Calculated properties

We ran r2SCAN+rVV10//rev-vdW-DF2 on the breakup of surface-bound CHC into adsorbed CH and a C adatom on the Si-terminated (011) face of IrSi (unit cell edges b < a < c) (remark: not checked against measurements) and found that its reaction energy relative to isolated adsorbed species, without coadsorbate interactions is 1.61 eV.

We ran r2SCAN+rVV10 on Ti-doped antipolar orthorhombic Pbca ZrO2 with 3.12% of the cation sites occupied by Ti (zero stress, one Zr31TiO64 special quasirandom structure (SQS)) and found that its V per cation is 33.46 Å³.

We ran rev-vdW-DF2 on the band of the symmetric N-C stretch of CH3 bonded to N (mixed with the rock of CH3 bonded to N; 3 modes per cell) at the reacting site after the step N-H* + Hf(NMe2)4 → N-Hf(NMe2)3* + HNMe2 on β-Si3N4(0001) with surface densities of 6.0 nm⁻² for NH2 and 6.0 nm⁻² for NH (cell area 1.5 nm²) (remark: such values missed their lab check in r2SCAN+rVV10; the product may have lower forms) and found that its intensity-weighted mean harmonic frequency is 947 cm^-1.

When Ca on C's site in 3C-SiC [F-43m] (with the pure elements as reservoirs) is calculated with HSE06 (remark: not checked against measurements), the ΔEf(q = 0) with the Fermi energy at the VBM is 10.40 eV.

We ran transition-state theory on optB88-vdW//r2SCAN+rVV10 on MoF6 adsorbed on a full inhibitor layer of acetic acid (bound by AcOH + OH* → C2H3O2* + H2O; 5.4 per nm²) on amorphous Al2O3 with 7.2 OH/nm² (at a gas pressure of 10 Pa, in a 1.11 nm² simulation cell) (remark: not checked against measurements; one patch of a glass that a learned potential made; the reference layer relaxed to a lower form; the slab has a lower form; with estimated vibrations) and found that its base-10 logarithm of the equilibrium fractional coverage of the intact adsorbate at 400 °C, without reactions is -10.7.

We ran HSE06 on a Ge dangling bond (backed by three Ge) near the interface of GeO2 on Ge(001) (1.5 Å into the Ge from interface 2, total charge +1, reaction: Ge-H + H on an anion → bare Ge + H2) (remark: one path at one site in one model; the end is hardly a minimum; not checked against measurements) and found that its reverse activation energy is 0.05 eV.

We ran a collision-limit estimate on PBE0-D3(BJ) on the gas-phase reaction SiF(OMe)3 → Si(OMe)3 + F (remark: not checked against measurements) and found that its log10 of the upper-bound first-order rate constant (s⁻¹) in the high-pressure limit at 200 °C is -55.0, its log10 of the upper-bound first-order rate constant (s⁻¹) in the high-pressure limit at 300 °C is -42.3 and its log10 of the upper-bound first-order rate constant (s⁻¹) in the high-pressure limit at 400 °C is -33.4.

When a single Mn atom on free-standing graphene with a three-atom vacancy is calculated with r2SCAN+rVV10 (remark: not checked against measurements; the atom falls into the opening, which then holds it; leaving the opening costs more), the barrier to cross the sheet from its landing position is 0.00 eV.

We ran RPBE//r2SCAN+rVV10 on the reaction C (adatom) + Si (top layer) → C (top layer) + Si (adatom) (an adatom's exchange into the top layer) on clean Si0.5Ge0.5(001)-2×1, strained to the lattice of Si (−2.0%) (2.36 nm² cell) (remark: not checked against measurements; one random arrangement of the alloy) and found that its activation energy is 0.95 eV and its reverse activation energy is 1.32 eV.

When *AlH(CH3)2Cl + *Rh(PF3)2 → *Al(CH3)2Cl + *RhH(PF3)2 on the mixed Al/Rh-terminated RhAl(110) surface is calculated with harmonic transition-state theory on optB88-vdW//rev-vdW-DF2 (remark: the same calculation in rev-vdW-DF2 missed its lab check on barriers; a bond is so stretched that an adsorbate may be little more than its pieces; the barrier may be far too high, as the path may not begin at the reactant's lowest pose; only an estimate, as no saddle converged), the log10 of the site-normalized forward rate constant in s⁻¹ at unit coverages, 200 °C is -3.7, the log10 of the site-normalized forward rate constant in s⁻¹ at unit coverages, 300 °C is -1.0 and the log10 of the site-normalized forward rate constant in s⁻¹ at unit coverages, 400 °C is 0.9.

When the gas-phase dissociative ionization e⁻ + Cu(OH)(Me-amd) → Cu(Me-amd)⁺ + OH + 2 e⁻ (Me-amd: N,N'-dimethylacetamidinato) is calculated with ωB97M-V//ωB97X-D3(BJ) (remark: not checked against measurements), the thermochemical reaction threshold ΔE(0 K) is 9.97 eV.

When TiO2 in the rutile structure with Al on 1 of the Ti sites and F on 1 of the O sites in 8 formula units (most energetically favorable configuration examined, (110) film with 0% biaxial misfit strain, symmetry Cm, ideal rutile parent-cell axes a ≤ b, constant-strain monodomain response at 0 K) is calculated with LDA (remark: the same calculation in r2SCAN+rVV10 missed its lab check; the cell is polar, so this may be a frozen ferroelectric's response; undoped rutile TiO2 comes out much too soft), the relative permittivity normal to the film between −1 and +1 MV/cm is 112, the through-thickness polarization induced by a 1 MV/cm field (polarity with the weaker response) is 6.94 μC/cm² and the capacitive energy density at 1 MV/cm (E ⊥ film plane, stiffer bias direction) is 3.21 J/cm³.

We ran optB88-vdW//rev-vdW-DF2 on Al(hfac) adsorbed on Cu(111) (hfac: hexafluoroacetylacetonate) (remark: the same calculation in rev-vdW-DF2 missed its lab check) and found that its ΔEf (vs. Al(s), H2O(g), CH4(g), HF(g), H2(g)) is 6.99 eV.

We ran RPBE//rev-vdW-DF2 on the reaction Ru(Me-amd)2(CO)2* + H* → Ru(Me-amd)(CO)2* + HMe-amd* on Ru(0001) precovered with 5.0 H per nm² (1.59 nm² cell, HMe-amd: N,N'-dimethylacetamidine, Me-amd: N,N'-dimethylacetamidinate) (remark: the saddle has no imaginary mode on a rigid slab; the search may have missed a lower arrangement of the layer; the clean surface's value is doubtful; the barrier may be too low, as DFT didn't follow the whole path; DFT didn't follow the whole path; the clean surface's cell may differ in width) and found that its transition-state energy relative to that on the clean surface, both referenced to the gas phase is 0.00 eV.

When interstitial Si in wurtzite InN [P63mc] (with chemical potentials relative to the elements of -2.71 eV for Si) is calculated with r2SCAN with HSE06 band edges + a hydrogenic model with r2SCAN's band mass (remark: an unsure finite-size correction; a lower state may be missing; not checked against measurements), the ΔEf(q = +3) with the Fermi energy at the VBM is 0.83 eV, the ΔEf(q = +2) with the Fermi energy at the VBM is 1.47 eV, the ΔEf(q = +1) with the Fermi energy at the VBM is 2.12 eV and the ΔEf(q = 0) with the Fermi energy at the VBM is 2.79 eV.

When a shorted capacitor of tetragonal (P4mm) BaTiO3 (001) between Rh-ended RhAl(001) electrodes (17 cation planes thick, ending in BaO, CsCl-type RhAl strained to fit the film, abrupt single-domain model) is calculated with r2SCAN+rVV10 (remark: not checked against measurements; the electrode is strained by up to 5.7%), the out-of-plane polarization at the film center normalized to the bulk value is 102 %.

We ran transition-state theory on ωB97M(2)//PBE0-D3(BJ) on the gas-phase reaction TaCl5 + H2 → TaHCl4 + HCl (remark: not checked against measurements) and found that its log10 of the pseudo-first-order rate coefficient (s⁻¹) at 200 °C under 100 Pa of the co-reactant is -8.8, its log10 of the pseudo-first-order rate coefficient (s⁻¹) at 300 °C under 100 Pa of the co-reactant is -6.5 and its log10 of the pseudo-first-order rate coefficient (s⁻¹) at 400 °C under 100 Pa of the co-reactant is -4.9.

We ran r2SCAN on HSE06 geometries on Ni on Ga's site in β-Ga2O3 [C2/m] (charge -1, spin 1, on the Ga site with 6 O at a mean 2.00 Å, about Cs symmetry, nucleus: Ni with 6 O at 2.01 to 2.14 Å, part of the defect and with the most spin) (remark: transition-metal guests' couplings missed their lab check; the orbital term is left out, and may be large) and found that its ⁶¹Ni anisotropic hyperfine interaction constant b (A∥ = a + 2b) is 3.14 MHz.

We ran B3LYP-D4/C-PCM on the first transition state in the aqueous cleavage of the Ga-N bond of Ga(OH)2(H2O)-NHGa(OH)2(H2O) (a cluster model of GaN) by acetic acid (3 further explicit waters, etchant at 1 mol/L, a path on which the metal first binds the new group; at this point: Ga-O forms and H transfer) and found that its length of the Ga–N bond to the leaving group is 1.970 Å, its magnitude of the imaginary wavenumber is 334 cm^-1, its interatomic distance r(Ga-O) for the developing bond is 2.343 Å and its entering group–reaction centre–leaving group angle is 81 deg.

We ran PBEsol on carbon atoms inserted at random interstitial positions in nickel monosilicide [Pnma, #62] (3.1 per 100 host lattice sites, initially placed at the site picked by a machine-learned interatomic potential) (remark: the interstitials may not be on their most stable site; many defects may have changed form on relaxing) and found that its smallest nearest-neighbour separation between carbon atoms is 2.82 Å, its shortest C–Ni distance is 1.87 Å, its shortest C–Si distance is 1.84 Å, its smallest nearest-neighbour separation between nickel atoms is 2.39 Å, its shortest Ni–Si distance is 2.15 Å and its smallest nearest-neighbour separation between silicon atoms is 2.48 Å.

We ran r²SCAN on an O atom (bonded to 1 In, 1 Ga and 3 Zn; 3.14 Å from the defect) at interstitial H (charge -1; as a hydroxyl; nearest metals Ga at 2.2 Å, Zn at 2.3 Å, Ga at 2.7 Å, Ga at 2.7 Å and In at 3.0 Å) in InGaZnO4 with an amorphous structure (remark: such values missed their lab check; a learned potential made the glass; metals trap two of the electrons, and in HSE06 such forms are almost never as stable as charge +1) and found that its nuclear quadrupole coupling constant C_Q of ¹⁷O is 2.41 MHz and its quadrupolar asymmetry is 0.84.

We ran r2SCAN with semicore states on an In atom (bonded to 6 O at 2.14 to 2.30 Å) in In2O3 with an amorphous structure (non-defective cell, melt-quench realization 2) (remark: such values missed their lab check, which had only other elements; a learned potential made the glass) and found that its ¹¹⁵In quadrupolar coupling constant C_Q is -144 MHz.

When the gas-phase dissociation MoMe(CO)3 → Mo(CO)3 + CH3 is calculated with PBE0-D3(BJ)//ωB97X-D3(BJ) (remark: not checked against measurements), the bond dissociation energy at 0 K is 1.66 eV.

When ZrO2 in the tetragonal P42/nmc structure with Mg replacing 3.12% of the cations, charge-balanced by vacancies on 1.56% of the O sites (film constrained in plane to the (111) net of the polar phase, biaxially strained by +3%, own lowest-energy orientation, alloy modeled by one Zr31MgO63 SQS) is calculated with HSE06 on r2SCAN+rVV10 geometries (remark: not checked against measurements; the polar phase is strongly distorted; the tetragonal cell is distorted, and is tetragonal only on average), the highest occupied electronic level measured from that of the polar Pca2_1 film, with energies lined up at the anions is -0.01 eV and the anion-aligned conduction band edge, with the polar Pca21 film's conduction band edge as zero is 0.14 eV.

We ran r2SCAN ΔSCF on a Ga atom (neighbours O at 1.86, 1.91 and 1.97 Å; H at 1.54 Å; nearest metal In at 3.15 Å; 1.54 Å from the defect) at interstitial H (charge -1; as H on metal; nearest metals Ga at 1.5 Å, Ga at 3.0 Å, In at 3.0 Å, Ga at 3.1 Å and Ga at 3.2 Å) in amorphous InGaO_x (In/Ga = 3/1) (remark: not checked against measurements; a learned potential made the glass; usually not the lowest form at this charge; without the cell's charged background, about 0.2 eV higher per unit of positive charge) and found that its Ga 2p BE shift vs. mean Ga BE of the defect-free film is -0.19 eV.

We ran ωB97M-V//ωB97X-D3(BJ) on the gas-phase release of a singly charged fluorine cation from LaOF⁺ to form LaO (remark: not checked against measurements) and found that its ΔE_diss(0 K) is 15.20 eV.

When AlEt3 adsorbed on α-quartz SiO2(0001) with 9.7 geminal silanols per nm² (coverage 0.70 per nm², intact) is calculated with rev-vdW-DF2//r2SCAN+rVV10 (remark: the same calculation in r2SCAN+rVV10 missed its lab check; counts from the monomer, though the vapour can be largely dimers), the electronic adsorption energy ΔE_ads, exothermic negative is -0.97 eV.

When the reaction NH3(g) + CH3* → NH2* + CH4(g) (exchange with a surface group; the molecule's H atom bonds to the surface group's C atom, and the rest of the molecule stays on the surface) at a surface Ga atom on H/Al0.25Ga0.75N(0001), with the reaction site excluded from the H coverage (75% H coverage of the top-layer atoms, H bonded to a neighbouring Ga, lateral cell area 1.04 nm²) is calculated with r2SCAN+rVV10 (remark: one random arrangement of the alloy), the ZPE correction to the activation barrier, relative to the adsorbed state is -0.17 eV, the zero-point vibrational contribution to the energy of the activated complex, relative to the separated reactants is -0.02 eV, the zero-point vibrational energy (ZPVE) correction to the adsorption energy of the reactant before it reacts is 0.15 eV and the ΔE_ZPE of the overall reaction, from separated reactants to separated products is 0.05 eV.

We ran HSE06 on r2SCAN geometries on an In atom (bonded to 5 O at 2.05 to 2.23 Å) (the higher in coupling of 2 such) in amorphous InZnO_x (In/Zn = 5/1) (non-defective cell, melt-quench realization 2) (remark: such values missed their lab check, which had only other elements; a learned potential made the glass) and found that its ¹¹⁵In quadrupolar coupling constant C_Q is 216 MHz.

When gaseous CHF2CF2 (name: 1,1,2,2-tetrafluoroethyl radical) is calculated with r2SCAN-D4//ωB97X-D3(BJ), the ionization energy (adiabatic) is 8.98 eV.

We ran ωB97M-V//ωB97X-D3(BJ) on the gas-phase ion-pair formation e⁻ + GaH(OEt) → GaH⁻ + OEt⁺ (rearranged) + e⁻ (remark: not checked against measurements) and found that its thermochemical reaction threshold ΔE(0 K) is 8.42 eV.

When gaseous AlF2Br (name: bromodifluoroaluminium) is calculated with ωB97M-V without VV10//ωB97X-D3(BJ), the dipole moment μ is 0.72 D.